| compound | system | functional | remark | ¹⁷O NMR quadrupolar coupling parameter C_Q [MHz] | η_Q |
|---|---|---|---|---|---|
| underdense amorphous InGaZnO4 of density 4.75 g/cm³ | O atom (bonded to 1 In, 1 Ga and 1 Zn; 2.98 Å from the defect) at an O vacancy holding one H (charge +1; as H on metal; the missing O was bonded to 1 In and 3 Zn; nearest metals Zn at 1.9 Å, In at 1.9 Å, Zn at 2.0 Å, Zn at 3.1 Å and Zn at 3.2 Å) | DFT-r2SCAN | such values missed their lab check; a learned potential made the glass | 4.56 | 0.68 |